{"formula": "MgO", "sg": "Fm-3m", "case": "As on O's site, charge -1, no free-carrier scattering, 1e20 defects/cm³", "xc": "r²SCAN + T-matrix and Boltzmann transport", "remark": "this method missed its lab check on dopants that give free carriers; the defect's scattering is probably a little low", "lattice thermal conductivity suppression (1 − κL/κL,0) at room temperature [%]": 34, "defect-induced thermal resistivity at room temperature [m K/kW]": 9.6}
{"formula": "wurtzite aluminum nitride", "case": "Ru atom occupying an Al lattice site, net spin 1 μB at charge 0 and 2 μB at charge -1", "xc": "HISS", "remark": "the spin is unsure; such values missed their lab check", "emission FWHM at 0 K for electron capture in charge state 0 [eV]": 0.60, "full width at half maximum of the emission band at 0 K for hole capture at charge -1 [eV]": 0.58}
{"formula": "non-crystalline InGaZnO4", "case": "H atom (of a hydroxyl; nearest O at 1.000 and 1.76 Å; its O has Ga at 1.87 Å (which has 4 O), Zn at 2.09 Å (4 O), Zn at 2.09 Å (4 O)) at interstitial H (charge +1; as a hydroxyl; nearest metals Ga at 2.5 Å, Zn at 2.5 Å, Zn at 2.5 Å, Zn at 2.6 Å and Ga at 3.0 Å)", "xc": "r2SCAN", "remark": "such values missed their lab check, which had only other elements; a learned potential made the glass", "quadrupolar coupling C_Q(²H) [MHz]": 0.195, "electric field gradient asymmetry parameter": 0.03}
{"formula": "hydroxylated (101) surface of α-cristobalite SiO2, 4.9 OH nm⁻², all single silanols", "case": "reaction O-Zr(C5H5)(NMe2)2* + O3 → O-Zr(C5H5)(NMe2)(NMeCH2-OOOH)* (oxidant's insertion; following O-H* + ZrCp(NMe2)3 → O-Zr(C5H5)(NMe2)2* + HNMe2; the grafted Zr is bonded to one O of the surface), 1.63 nm² cell", "xc": "r²SCAN+rVV10", "d_C-O (new bond, final state) [Å]": 1.47, "d_H-O (new bond, final state) [Å]": 0.97}
{"formula": "a-InGaZnO (In:Ga:Zn = 5:1:6)", "case": "Zn atom (bonded to 5 O; 2.52 Å from the defect) at interstitial H (charge -1; as a hydroxyl; nearest metals Zn at 2.4 Å, Zn at 2.5 Å, In at 2.6 Å, In at 2.6 Å and In at 3.1 Å)", "xc": "LAK on r²SCAN geometries", "remark": "such values missed their lab check; a learned potential made the glass; it may ionize in a larger cell; metals trap two of the electrons, and in HSE06 such forms are almost never as stable as charge +1; includes a lasting rearrangement of the glass", "⁶⁷Zn NQCC (C_Q) [MHz]": -14.4}
{"formula": "product complex of the gas-phase abstraction Ni(dmap)2 + OH → Ni(CH3N(CH3)CH2C(CH3)O)(dmap) + H2O", "case": "doublet; dmap: 1-dimethylamino-2-propoxide", "xc": "PW6B95-D3(BJ)//ωB97X-D3(BJ)", "remark": "not checked against measurements", "H − H(separated reactants) at 298 K [kJ mol⁻¹]": -210.6}
{"formula": "the reaction N2H4* → NH2NH* + H* on Ir(111) precovered with 7.8 F per nm²", "case": "1.03 nm² cell", "xc": "optB88-vdW//rev-vdW-DF2", "remark": "the same calculation in rev-vdW-DF2 missed its lab check on clean surfaces' barriers; the barrier may be too high, as the path starts above the reactants' lowest state; any barrier to entering the layer is left out", "ETS − E(gas-phase reactant) [eV]": -2.04}
{"formula": "non-polar orthorhombic HfO2 (space group Pbcn) doped with 6.25 cat.% Al and charge-balanced by oxygen vacancies on 1.56% of oxygen sites", "case": "clamped to the polar phase's (001) plane at -1% biaxial strain, in its own lowest orientation, one quasi-random Hf30Al2O63 cell", "xc": "PBEsol", "remark": "not checked against measurements", "total energy difference with respect to the Pca2_1 ferroelectric film [meV per formula unit]": 44.9}
{"formula": "the gas-phase dissociative electron attachment e⁻ + AlEt2Cl → AlEtCl + C2H5⁻", "xc": "PBE0-D3(BJ)//ωB97X-D3(BJ)", "remark": "not checked against measurements", "thermochemical threshold at 0 K [eV]": 3.48}
{"formula": "a-Si3N4 surface bearing 4.3 NH2 groups and 4.3 NH groups per nm²", "case": "RuO4 adsorbed on a full inhibitor layer of butylamine (bound by BuNH2 → C4H11N*; 1.7 per nm²), 1.16 nm² cell, gas at 10 Pa", "xc": "transition-state theory on rev-vdW-DF2//r²SCAN+rVV10", "remark": "not checked against measurements; one patch of a glass that a learned potential made; the adsorbed precursor is ionized, so this holds only at about one per cell; the slab has a lower form; with estimated vibrations", "log10 of the equilibrium fractional coverage of the molecular (non-dissociated) precursor state at 250 °C, ignoring its reactions": -1.7}
{"formula": "diamond cubic silicon", "case": "vacancy paired with a C substitutional, in the lowest form on its migration path", "xc": "r2SCAN", "remark": "a rival form or path lies close; this method missed its lab check", "relaxation volume for q = -1, EF at the VBM [Å^3]": -31.4, "Ω_rel for q = -1 with EF at the conduction-band minimum [Å^3]": -28.5}
{"formula": "substitutional Ta on the W site in freestanding 2H-WSe2 monolayer", "xc": "rev-vdW-DF2", "q at EF = E_VBM + Eg/2 [e]": -1}
{"formula": "MoS2/Al2Se3 heterobilayer with polar α-In2Se3-type Al2Se3", "case": "2×2 on √3×√3 cells, rotated by 30°, the polar layer strained to fit, the polar layer's dipole towards MoS2, which lies on its fourfold side", "xc": "HSE06 on r²SCAN+rVV10 geometries", "remark": "not checked against measurements", "conduction-band minimum (CBM) energy of MoS2, with the vacuum level below the polar layer set to zero [eV]": -6.161}
{"formula": "atomic F adsorbed on bare rutile SnO2(110)", "case": "coverage 0.78 per nm²", "xc": "r²SCAN+rVV10", "remark": "the gap nearly closes, so it's sensitive to the cell and method", "net charge of the adsorbed species by Bader partitioning [e]": -0.72, "vacuum level shift upon adsorption [eV]": 0.29, "modulus of the adsorbate's Hirshfeld-projected spin magnetic moment [μ_B]": 0.01}
{"formula": "amorphous In-Ga-O with In:Ga = 1:2", "case": "Ga atom (neighbours O at 1.88, 1.94, 1.94, 1.97 and 1.98 Å; nearest metal In at 3.01 Å; 3.2 Å from the defect) at interstitial H (charge +1; as a hydroxyl; nearest metals Ga at 2.3 Å, In at 2.5 Å, Ga at 2.7 Å, Ga at 2.8 Å and In at 3.1 Å)", "xc": "r²SCAN ΔSCF", "remark": "not checked against measurements; a learned potential made the glass; without the cell's charged background, about 0.2 eV higher per unit of positive charge", "Ga 2p XPS binding energy shift vs. the mean over Ga atoms in the defect-free film [eV]": -0.12}
{"formula": "C-doped Σ13 (431)[-111] symmetric tilt grain boundary in bcc Mo", "case": "one solute atom per 1.01 nm²", "xc": "r2SCAN", "remark": "only its sign was checked against measurements", "Δ(2γ_int) per solute atom in the Rice-Wang model, solute in the as-cleaved position (negative = embrittling) [eV]": 0.24, "change in work of separation per area, solute retained at the site exposed by cleavage [J/m²]": 0.04}